{"formula": "clean Ru(0001)", "case": "surface Ru atom (bonded to 9 Ru, and to Ru of the adsorbate; level with the adsorbate-free surface's top heavy atom; one of 2 alike) beside intact adsorbed RuCp2, coverage 0.99 per nm²", "xc": "RPBE ΔSCF on r²SCAN+rVV10 geometries", "remark": "its lab check passed, but had no case like this; partly dissociated, with a bond stretched by over 18%", "Ru 3d5/2 core-level binding energy relative to EF (calibrated against one experimental peak) [eV]": 279.75, "Ru 3d5/2 core-level shift with respect to the substrate line [eV]": -0.25}